Crystal	Symmetry	Case	Functional	Remark	Result
HfO2	Pca21	Si on Hf's site next to Si on Hf's site, charge -1, spin 1/2, about C1 symmetry, nucleus: Si with 6 O at 1.79 to 1.87 Å, part of the defect, 3.12 Å from the atom with the most spin	r2SCAN on HSE06 geometries	this charge is never the stable one; the electron may be partly the host's own	local spin population from Voronoi analysis 0.011 electrons
4H-silicon carbide	P6_3mc	Ta_{Si} center, 4H polytype, charge -1, spin 1, on the quasi-cubic site of Si, about C3v symmetry, nucleus: Ta with 5 C at 2.07 to 2.77 Å, part of the defect and with the most spin	HSE06	-	local spin population from Voronoi analysis 1.061 electrons; net s-electron spin within the atom's projector augmented-wave sphere 0.180 electrons; PAW-sphere p spin population of the atom -0.002 electrons; d contribution to the site's PAW-sphere spin magnetisation 0.954 electrons; f-projected spin magnetization within the atom's PAW sphere 0.001 electrons